DFT results

crystal	space group	theory	vibrational frequency with the highest IR intensity [1/cm]	absolute infrared intensity of the most intense band [km/mol]	total infrared absorption intensity [km/mol]	highest polar longitudinal optical phonon frequency [1/cm]
ScGaTeO6	P-31c	r2SCAN	508	1686	7863	761
rhombohedral Ba9Y2Si6O24	R-3, no. 148	r2SCAN	832	6784	29785	1060
orthorhombic Ca3In2As4	Pnnm, no. 58	r²SCAN+rVV10 and r²SCAN	192	611	3114	260
Ba3Si2B6O16	P-1	r2SCAN	928	3357	23011	1448